Computed values

Compound, Case, Theory, Remark, Result
dissociative electron capture by gaseous ScOCl to give ScCl⁻ and atomic oxygen, -, r2SCAN-D4//ωB97X-D3(BJ), not checked against measurements, 0 K thermochemical limit for the reaction 6.22 eV
amorphous In-Ga-Zn-O (In:Ga:Zn = 2:1:2), "O atom (of a hydroxyl; neighbours Ga at 1.96 Å (which has 5 O), In at 2.25 Å (6 O), In at 2.43 Å (5 O); H at 0.991 Å; 0.99 Å from the defect) at interstitial H (charge -1; as a hydroxyl; nearest metals Ga at 2.3 Å, In at 2.4 Å, In at 2.6 Å, Zn at 2.7 Å and In at 2.9 Å)", r2SCAN ΔSCF, "a learned potential made the glass; metals trap two of the electrons, and in HSE06 such forms are almost never as stable as charge +1; without the cell's charged background, about 0.2 eV higher per unit of positive charge", oxygen 1s core-level binding energy minus its mean value in the film without defects 1.20 eV
anti-aligned HfS2 bilayer in the AbC AcB registry, "at -2% biaxial strain, sites lettered from the bottom, anions in capitals", rev-vdW-DF2, not checked against measurements, "Δφ (electrostatic potential in vacuum, above minus below) 66.6 mV; rigid-layer shear (C) mode frequency 13.5 cm⁻¹; out-of-plane rigid-layer mode frequency 32.1 cm⁻¹; difference in mean electrostatic potential at the atomic sites (upper layer minus lower) 55.8 mV"
the aqueous cleavage of the Ge-Si bond of GeF3-SiH3 (a cluster model of SiGe) by F⁻, "3 further explicit waters, etchant at 1 mol/L, associative path", LC-ωPBE-D3(BJ)/SMD//B3LYP-D4, this method missed its lab check; the change with temperature is unreliable; ωB97M-V's barriers for Ge and SiGe are far above those from measured etch rates, log10 of the Eyring rate constant per bond (s⁻¹) at 80 °C and 1 M etchant -12.1